Calculated properties

We ran r2SCAN on an O atom (bonded to 3 In; 2.51 Å from the defect) at an O vacancy (charge +2; the missing O was bonded to 4 In; nearest metals In at 2.2 Å, In at 2.5 Å, In at 2.6 Å, In at 2.6 Å and In at 3.7 Å) in amorphous mixed oxide of indium, gallium and zinc in the atomic proportions 10:1:1 (remark: not checked against measurements; a learned potential made the glass; without the cell's charged background, about 0.2 eV higher per unit of positive charge; with the core hole its sign may differ) and found that its O 1s XPS binding energy shift (initial-state approximation) referenced to the mean of all O sites in the defect-free film is 0.45 eV and its O 1s binding energy shift without final-state effects, relative to the same atom in the absence of the defect is 0.46 eV.

When a free-standing (110) film of 8 cation layers cut from polar orthorhombic (Pca21) Hf0.5Zr0.5O2 (polar axis c, Hf and Zr in alternate planes, with 3 × (O replaced by NH) on each face per 37 Å² cell) is calculated with r2SCAN+rVV10 (remark: not checked against measurements), the mean metal–ligand bond length of surface NH species attached to 3 metal centres is 2.24 angstrom, the mean Bader charge q_B of surface NH species shared by 3 metal centres is -1.27 e, the mean d(M–NH₂) for surface NH₂ bonded to 1 cation is 2.09 angstrom, the mean QTAIM charge of surface NH₂ with 1 nearest-neighbour cation is -0.64 e, the average surface M–O_3c bond length is 2.10 angstrom and the avg. Bader charge of surface O (CN = 3) is -1.31 e.

We ran r2SCAN-D4//ωB97X-D3(BJ) on the gas-phase dissociative ionization e⁻ + MoH2F3 → MoH2F2 + F⁺ + 2 e⁻ (remark: not checked against measurements; a ground state's spin is unsure) and found that its minimum energy thermochemically required for the reaction at 0 K is 22.02 eV.

When nitrogen at the coincidence-lattice interface of molybdenum (110) with the tantalum-terminated (0001) face of WC-type TaN (Γ = 1/1.05 atoms/nm², 15:14 interface supercell, twisted by 0.4°, TaN lattice strained 1.4% and -0.7%) is calculated with r2SCAN (remark: not checked against measurements; an idealized interface, with no sites tried inside the TaN; the host has moments that may be an artifact), the free-surface segregation energy (interstitial, bulk Mo reference, solute on the TaN fracture face, negative = binding) is -3.53 eV.

When a Ga atom (with a share of the trapped electrons; neighbours O at 1.87, 1.89 and 1.94 Å; nearest metal Ga at 2.48 Å; 1.52 Å from the defect) at an O vacancy holding one H (charge -1; as H on metal; the missing O was bonded to 1 In and 2 Ga; nearest metals Ga at 1.5 Å, Ga at 1.7 Å, In at 2.7 Å, Zn at 3.1 Å and In at 3.5 Å) in amorphous In-Ga-Zn oxide (In:Ga:Zn = 1:3:2) is calculated with HSE06 ΔSCF on r2SCAN geometries (remark: not checked against measurements; a learned potential made the glass; metals trap two of the electrons, and in HSE06 such forms are almost never as stable as charge +1; without the cell's charged background, about 0.2 eV higher per unit of positive charge), the Ga 2p BE shift vs. mean Ga BE of the defect-free film is -0.45 eV.

We ran rev-vdW-DF2 on the reaction Ta(NH2)* → Ta* + NH2* on N-terminated ε-TaN(10-11) (remark: this method puts whole depositions too far uphill) and found that its ΔE_r (each adsorbed species calculated separately) is 0.20 eV.

When Cu(100)-supported Au6 cluster (lowest-energy structure lying parallel to the surface) is calculated with r2SCAN+rVV10, the minimum Au–Au distance within the cluster is 2.79 angstrom, the closest contact with a surface Cu atom is 2.50 angstrom, the cluster charge by Bader (QTAIM) partitioning is -1.73 e, the Σm_Hirshfeld over the cluster atoms (spin only) is 0.0 μ_B and the energy to detach the cluster from the support with its shape held frozen (positive if bound) is 13.99 eV.

When KNb₄O₅F (space group P4/mmm, no. 123) (crystal structure from r2SCAN) is calculated with PBEsol, the ⟨v_F⟩ is 4.60 ×10⁵ m/s.